Simulation summary

The (102) facet of CoPt2Zn [P4/mmm, no. 123] (slab: large) was studied in learned potential, on a structure that it relaxed and DFT didn't, where its MLIP adsorption energy of O (MLIP-relaxed structure, no DFT relaxation) equals 0.51 eV, its MLIP adsorption energy of CO at the MLIP-relaxed geometry, without DFT relaxation equals -1.37 eV and its adsorption energy difference (O minus CO) from a machine-learning interatomic potential at its own optimized geometry without DFT reoptimization equals 1.88 eV.
Within r2SCAN meta-GGA, Zr3Ru2OsB3 [P2/m] is found to have an E_form of -0.75 eV/atom.
Ni2GaAlSi [P3m1, no. 156] was studied in r2SCAN meta-GGA, where its E_form equals -0.50 eV/atom.
Within LAK, Sr32Mg16AlP31 [Cm] (remark: the magnetic order is undecided) is found to have a largest atom-resolved magnetic moment of 0.35 μB and a net magnetization of 0.01 T.
Within r2SCAN+U+rVV10, the (11-24) facet of TlFe(CO3)(SeO3) [P31c, no. 159] is found to have a surface energy γ of 0.52 J/m².
YAl12 [P63/m, no. 176] was studied in r2SCAN meta-GGA, where its net spin moment equals 0.00 μ_B/atom.
Within r2SCAN+rVV10, against HSE06's band edges, interstitial H in Zr8O8TeSe3S4 [P4mm] is found to have a donor transition level below the conduction band minimum of 0.13 eV, an acceptor level position above Ev of 1.18 eV, a deepest defect energy level (above the VBM or below the CBM, whichever is closer) of 0.13 eV and a formation energy of H_i⁺ at the VBM of 0.38 eV.
wurtzite-derived Mg2SbN3 [Cmc21, no. 36] was studied in r2SCAN meta-GGA, where its theoretical Eg (direct) equals 1.98 eV.
Within r2SCAN meta-GGA, KSc8Se6S6 [P-3m1, no. 164] is found to have a shear elastic modulus of 16 GPa and a Young's modulus of elasticity of 40 GPa.
The (110) facet of Ca3IrN [Cmcm, no. 63] was studied in r2SCAN meta-GGA, where its E_vac − EF equals 2.52 eV.
Within r2SCAN+rVV10, W3TeSe5 [P-62m, no. 189] is found to have a shear elastic modulus of 36 GPa and a Young's modulus of elasticity of 86 GPa.
Within r2SCAN+rVV10, CaHgTe2 [Pa-3, no. 205] is found to have a net spin moment of 0.00 μ_B/atom.
Within HSE06 hybrid DFT, Li6Gd2UN6 [P-31m, no. 162] is found to have a theoretical bandgap of 2.42 eV.
Within r2SCAN meta-GGA, the (210) facet of Ca3AgO [Pm-3m, no. 221] is found to have a surface energy γ of 0.78 J/m².
A neutral Se monovacancy (VSe) in Sr3SnSeS3 [Pmn21, no. 31] was studied in r2SCAN meta-GGA, where its change in net magnetic moment per vacancy equals 0.00 μB.
Within r2SCAN meta-GGA, the (010) facet of ordered Ga0.2Al0.8N [Cmc21, no. 36] is found to have a surface energy γ of 2.30 J/m².